Calculated properties

Q: What does ωB97M-V//r²SCAN+rVV10 give for the reaction O-H* + SiCl4 → O-SiCl3* + HCl (first ligand exchange) on hydroxylated wz-ZnO ((10-10)) with surface densities of 3.0 terminal OH, 3.0 bridging OH and 3.0 H2O per nm² (1.34 nm² supercell) (remark: r2SCAN+rVV10 missed its lab check on barriers; a barrierless path may exist; a higher saddle may lie on the way; a lower path may exist; the saddle covers only part of the step)?
A: The activation barrier relative to an intermediate is 1.96 eV, the ETS − E(separated reactants) is 0.35 eV and the reverse barrier height with respect to an intermediate is 1.46 eV.

Task: estimate the r²SCAN+rVV10 result for the etch step (*Si)3SiH + OH(g) → (*Si)3Si• + H2O(g) (OH• taking H) on hydrogen-terminated silicon (111) with one Si-H bond per top-layer atom (cell area 1.15 nm²).
Answer: ZPE correction to the reaction energy (separated reactants → separated products) 0.13 eV

Task: estimate the HSE06 result for C on As's site next to Ga on As's site in zinc-blende GaAs (space group F-43m) (charge 0, spin 1/2, about Cs symmetry, nucleus: As with 4 Ga at 2.45 to 2.47 Å, 4.02 Å from the atom with the most spin, mean of 2 alike) (remark: probably depends on the cell's size).
Answer: Voronoi atomic spin population ρ 0.062 electrons, s contribution to the site's PAW-sphere spin magnetisation 0.002 electrons, PAW-sphere p spin population of the atom 0.034 electrons and d-orbital spin population in the atom's PAW sphere 0.001 electrons

Q: What does HSE06 on r²SCAN+rVV10 geometries give for a vacuum-separated ZrO2 (101) slab containing 8 cation planes and constructed from the non-centrosymmetric orthorhombic structure (space group Pca2_1) (Ps along c, 1 × (Cl⁻ on the + face, H⁺ on the − face) adsorbed per cell of area 37 Å²) (remark: not checked against measurements; the bare film is only metastable; sensitive to the arrangement of H)?
A: The ionisation potential shift relative to the clean slab (measured from the bulk valence band maximum, averaged over the two faces) is -0.09 eV.

Q: What does DD-PBE0 on r²SCAN geometries give for amorphous SiBCN with 8% H and one added Sr atom (charge q = 0, average of all cells) (remark: not checked against measurements; the glass is a bond-switching model; the guest binds to a flaw of the glass in some cells)?
A: The migration barrier over 10 Å from the lowest-energy site is 2.61 eV.

Q: What does HSE06 on r²SCAN geometries give for an O atom (bonded to 2 In and 1 Ga; 2.65 Å from the defect) at an O vacancy (charge +2; the missing O was bonded to 1 In, 2 Ga and 1 Zn; nearest metals In at 2.3 Å, Zn at 2.4 Å, Ga at 2.6 Å, Ga at 2.7 Å and Ga at 3.1 Å) in amorphous In-Ga-Zn-O (In:Ga:Zn = 3:2:1) (remark: such values missed their lab check; a learned potential made the glass)?
A: The C_Q(¹⁷O) is 5.51 MHz.

Task: estimate the r²SCAN ΔSCF result for a Zn atom (with a share of the trapped electrons; neighbours O at 1.95 and 2.01 Å; nearest metal Zn at 2.43 Å; 1.57 Å from the defect) at an O vacancy (charge 0; the missing O was bonded to 1 In, 1 Ga and 2 Zn; nearest metals Zn at 1.6 Å, Zn at 1.6 Å, In at 2.0 Å, Ga at 2.3 Å and Zn at 3.3 Å) in amorphous In-Ga-Zn-O (In:Ga:Zn = 2:1:3) (remark: not checked against measurements; a learned potential made the glass).
Answer: ΔBE(Zn 2p) relative to the Zn mean in the defect-free film 0.12 eV

Q: What does r²SCAN+rVV10 give for the band of the antisymmetric C-H stretch of CH3 bonded to N (the lower in wavenumber of 2 such; 2 modes per cell) at the reacting site after the step Al-O-H* + Hf(NMe2)4 → Al-O-Hf(NMe2)3* + HNMe2 (earlier: AlMe3 monomer binds at O-H and loses Me as CH4, then H2O replaces the grafted group's Me with OH, releasing CH4 (twice)) on α-cristobalite SiO2(101) with 4.9 single silanols per nm² (1.6 nm² cell) (remark: such values missed their lab check in r2SCAN+rVV10; the product may have lower forms)?
A: The position of the band's lowest-lying mode in the harmonic approximation is 2969 cm^-1 and the harmonic vibrational frequency of the band's highest mode is 2980 cm^-1.

Task: estimate the HSE06 result for the (Y_La + H_i) complex in hexagonal La2O3 (charge 0, spin 1/2, about Cs symmetry, nucleus: O with 4 La at 2.35 to 2.43 Å and 1 H at 2.48 Å, 2.48 Å from the atom with the most spin) (remark: this charge is never the stable one).
Answer: ¹⁷O isotropic hyperfine coupling constant -11.0 MHz, anisotropic part b of the ¹⁷O hyperfine interaction (A∥ = a_iso + 2b) -9.17 MHz, oxygen-17 quadrupole coupling constant (QCC) -0.37 MHz, η_EFG 0.81, Voronoi atomic spin population ρ 0.051 electrons and s contribution to the site's PAW-sphere spin magnetisation 0.002 electrons

Task: estimate the PBE0-D3(BJ)//ωB97X-D3(BJ) result for the gas-phase dissociative electron attachment e⁻ + Co(NH2)(iPr-amd) → Co(NH2) + iPr-amd⁻ (iPr-amd: N,N'-diisopropylacetamidinato) (remark: not checked against measurements).
Answer: 0 K thermochemical limit for the reaction 2.16 eV

Task: estimate the DD-PBE0 result for molecular N2 trapped interstitially in an amorphous In/Ga/Zn oxide, In:Ga:Zn = 5:1:6 (at a void-edge site hosting molecular N2 at q = 0, neither N coordinated to a metal, EF = EC, N2 gas reference) (remark: a learned potential made the glass; not checked against measurements; without dispersion; one site in one model; includes a lasting rearrangement of the glass).
Answer: E^f (q = 0) 1.31 eV

Task: estimate the r²SCAN+rVV10 result for SiMe3Cl adsorbed on GaN(0001), with three Cl for every four top Ga atoms (molecular adsorption, coverage 0.95 nm⁻²) (remark: not checked against measurements; the slab has an unscreened polarization field).
Answer: binding energy to the surface (negative if bound) -0.36 eV